Calculated properties

1. Al2PSb [R3m], +1.6% biaxial strain in the (0001) plane, other dimensions held: DFT (PBEsol) (remark: without LO-TO splitting) ω_max(Γ) 403 cm^-1